Simulation summary

| compound | space group | theory | volume [A^3/atom] |
|---|---|---|---|
| Gd2Rh6B | P4/mmm | DFT-r2SCAN | 15.5 |
| ordered Sr0.5Ca0.5O | R-3m | r2SCAN+rVV10 | 15.3 |
| Na2Ti2TeO8 | Pnnm | r2SCAN+rVV10 | 12.7 |
| BaAgPb | P63/mmc | DFT-r2SCAN | 33.5 |
| V6AlP | Pm-3 | DFT-PBE | 13.1 |
| H4POBr | Cm | r2SCAN+D4 | 15.2 |
| CrFe2Ge3 | Cmmm | DFT-r2SCAN | 14.9 |
| FeCr(BO3)2 | R-3 | r2SCAN+U | 8.8 |